Simulation summary

formula	symmetry	case	functional	remark	defect formation energy E^f for a mid-gap Fermi level [eV]
AlO$_4$V	#2	interstitial Al, at the chemical potential limit most favorable to the defect	r2SCAN with HSE06 band edges	-	1.62
Ca2Al2Hf2O9	Pbcn	Er on Ca's site, in the growth that favours it most	r2SCAN with HSE06 band edges	-	-0.83
Ag$_2$F$_8$Zn$_3$	#12	Ag vacancy, at the chemical potential limit most favorable to the defect	r2SCAN with HSE06 band edges	further charges may be stable; Its formation energy is below zero at every Fermi level, so either the crystal takes up this defect in bulk, or a competing phase that would limit it isn't listed	-0.16
scheelite-type IO$_4$Rb	-	Ba substituting for Rb, chemical potential limit: equilibrium with host decomposition phases	r2SCAN with HSE06 band edges	further charges may be stable	-0.55
MgF2	Pbcn	F vacancy, in the growth that favours it most	r2SCAN with HSE06 band edges	-	-0.79
LaSb3Te6	P21/m	F on Te's site, site 2e at 0.6 0.25 0.92, in the growth that favours it most	r2SCAN+rVV10 with HSE06 band edges	-	1.44
CaMgB14	Imma	Ca vacancy, in the growth that favours it most	r2SCAN with HSE06 band edges	-	0.65
Cu2S	P43212	F on S's site, in the growth that favours it most	r2SCAN with HSE06 band edges	further charges may be stable	1.61